Computed values

monoclinic Rb$_2$N$_2$Cl (C2/m)
functional: r2SCAN+rVV10
d$_{NN}$(N–N): 1.17 Å
minimum rubidium–nitrogen bond distance d$_{min}$: 2.91 Å
minimum rubidium–chlorine bond distance d$_{min}$: 3.25 Å

rhombohedral Ag$_3$TeSe (R32)
functional: r2SCAN
minimum silver–selenium bond distance d$_{min}$: 2.72 Å
minimum silver–tellurium bond distance d$_{min}$: 2.91 Å

tetragonal Y$_3$Pd$_{12}$Bi (P4/mmm)
functional: r2SCAN
d$_{NN}$(Pd–Pd): 2.87 Å
minimum yttrium–palladium bond distance d$_{min}$: 2.87 Å
minimum palladium–bismuth bond distance d$_{min}$: 2.88 Å

tetragonal Nb$_2$CoAu (P4/mmm)
functional: r2SCAN
minimum niobium–cobalt bond distance d$_{min}$: 2.66 Å
d$_{NN}$(Au–Au): 2.80 Å

UCs₂Te₄ (I4/mmm, #139)
functional: r2SCAN+rVV10
minimum uranium–tellurium bond distance d$_{min}$: 2.88 Å
minimum cesium–tellurium bond distance d$_{min}$: 3.84 Å

K2Li4AsP (Pmm2)
functional: r2SCAN
d$_{NN}$(Li–Li): 2.52 Å
minimum lithium–phosphorus bond distance d$_{min}$: 2.52 Å
minimum lithium–arsenic bond distance d$_{min}$: 2.59 Å
minimum potassium–lithium bond distance d$_{min}$: 3.33 Å

triclinic RbCaFe$_2$I$_8$ (P1)
functional: r2SCAN+U+rVV10
minimum iron–iodine bond distance d$_{min}$: 2.52 Å
minimum calcium–iodine bond distance d$_{min}$: 3.03 Å
minimum rubidium–iodine bond distance d$_{min}$: 3.94 Å

trigonal Cr$_3$SeI$_6$Br (P3m1)
functional: r2SCAN+U+rVV10
minimum chromium–selenium bond distance d$_{min}$: 2.52 Å
minimum chromium–bromine bond distance d$_{min}$: 2.67 Å
minimum chromium–iodine bond distance d$_{min}$: 2.73 Å

Cs2Sc2TiS6 (C2/m)
functional: r2SCAN+rVV10
minimum titanium–sulfur bond distance d$_{min}$: 2.46 Å
minimum scandium–sulfur bond distance d$_{min}$: 2.58 Å
minimum cesium–sulfur bond distance d$_{min}$: 3.39 Å

tetragonal NbNiSi$_2$ (P4/nmm)
functional: r2SCAN
minimum nickel–silicon bond distance d$_{min}$: 2.30 Å
d$_{NN}$(Si–Si): 2.52 Å
minimum niobium–silicon bond distance d$_{min}$: 2.67 Å

orthorhombic MoCrP$_2$ (Imm2)
functional: r2SCAN
minimum chromium–phosphorus bond distance d$_{min}$: 2.39 Å
minimum molybdenum–phosphorus bond distance d$_{min}$: 2.43 Å

orthorhombic HfTiN (Pmn2$_1$)
functional: r2SCAN
minimum titanium–nitrogen bond distance d$_{min}$: 2.09 Å
minimum hafnium–nitrogen bond distance d$_{min}$: 2.22 Å

tetragonal CrNi$_9$In$_2$ (P4/mmm)
functional: r2SCAN
minimum chromium–nickel bond distance d$_{min}$: 2.47 Å
d$_{NN}$(Ni–Ni): 2.47 Å
minimum nickel–indium bond distance d$_{min}$: 2.58 Å

tetragonal Pt(NH$_3$)$_4$Cl$_2$ (I4/mmm)
functional: r2SCAN+rVV10
minimum nitrogen–hydrogen bond distance d$_{min}$: 1.02 Å
minimum platinum–nitrogen bond distance d$_{min}$: 2.05 Å
minimum hydrogen–chlorine bond distance d$_{min}$: 2.32 Å

triclinic Na$_2$AgCuF$_8$ (P$\bar{1}$)
functional: r2SCAN
minimum copper–fluorine bond distance d$_{min}$: 1.76 Å
minimum silver–fluorine bond distance d$_{min}$: 1.92 Å
minimum sodium–fluorine bond distance d$_{min}$: 2.26 Å

Na2Al2Se3S (C2)
functional: r2SCAN+rVV10
minimum aluminum–sulfur bond distance d$_{min}$: 2.25 Å
minimum aluminum–selenium bond distance d$_{min}$: 2.38 Å
minimum sodium–sulfur bond distance d$_{min}$: 2.77 Å